Calculations on beta-lithium sulphate (space group No. 14) with r2SCAN yield an incompressibility of 41 GPa. As measured, Li2SO4 (fcc, Fm-3m) has a bulk modulus of 19.7 GPa (single crystal, 920 K, from elastic constants, Brillouin scattering).
Calculations on the (0 1 1) facet of Al4SiC4 (space group No. 62) with r2SCAN yield a surface energy per unit area of 1.9 J/m2.
Calculations on CoTa3S6 (cobalt tantalum sulfide) (space group No. 182) with r2SCAN yield a V/N of 17 Å³/atom.
With r2SCAN, we obtain for Th3Pt4 intermetallic (space group No. 148) an incompressibility of 136 GPa.
Calculations on PdCdSb (space group F-43m) with r2SCAN yield a net magnetization of 0.0 μ_B/atom.
With r²SCAN+rVV10, we obtain for BeGeN2 (space group No. 33) a calculated density of 4.95 g/cm³, an E_hull (compound itself excluded from the hull) of -177 meV per atom and a cohesive energy of 5.19 eV per atom.
Calculations on IrSb2 (space group P21/c) with r2SCAN yield a calculated density of 10.78 g/cm³, an E_hull (compound itself excluded from the hull) of -76 meV per atom and a cohesive energy of 4.51 eV per atom. Experiment gives it a density of 10.98 g/cm³ (300 K).
Calculations on BeAlSiO5H (space group No. 14) with r²SCAN+rVV10 yield a net magnetization of 0.0 μ_B/atom.
Calculations on low cristobalite (silicon dioxide) with diffusion Monte Carlo on cohesion (with LDA's fixed nodes, against r²SCAN) yield a ΔE_coh (DMC − DFT) of 0.04 eV per atom.
With r2SCAN, we obtain for the (0 1 0) facet of Zr3S4 (zirconium sulfide) (space group No. 65) a surface energy per unit area of 0.6 J/m2.
With r2SCAN, we obtain for Ni3VTe4 (nickel vanadium telluride) (space group No. 164) a modulus of rigidity (G) of 34 GPa and a Young modulus of 86 GPa.
Calculations on Nb5Se8 (niobium selenide) (space group No. 12) with r²SCAN+rVV10 yield a heat of formation of -1.0 eV per atom.
With r2SCAN, we obtain for Nd2GaTe (neodymium gallium telluride) (space group No. 63) a heat of formation of -1.2 eV per atom.
Calculations on KSbS2 (space group C2/c) with diffusion Monte Carlo on cohesion (with LDA's fixed nodes, against r²SCAN) yield a ΔE_coh (DMC − DFT) of -0.01 eV per atom.
Calculations on calcium nitride bromide (Ca2NBr) (space group No. 166) with r2SCAN yield a modulus of rigidity (G) of 40 GPa and a Young modulus of 99 GPa.
Calculations on CaFe2O4-type strontium indium oxide with r²SCAN+rVV10 yield a modulus of rigidity (G) of 73 GPa and a Young modulus of 190 GPa.